{"formula": "ZnAl₂O₄ spinel", "case": "substitutional Ru on the Zn site (Ru_Zn), 1 in 4", "xc": "DFT (PBEsol)", "total magnetic moment per cell [Bohr magnetons]": 4, "max. atomic spin moment m_s [Bohr magnetons]": 2.515}
{"formula": "V₂W₅", "sg": "#12", "xc": "DFT (PBEsol)", "near-Fermi-level density of states (DOS, window half-width ≈ 0.2 eV) [states/eV per atom]": 0.439, "G_Hill [GPa]": 124.8, "Hill-averaged Young's modulus [GPa]": 327.4, "Poisson's ratio (Hill)": 0.311, "longitudinal wave velocity of the polycrystalline aggregate [km/s]": 5.285, "S-wave velocity of the polycrystalline material [km/s]": 2.767}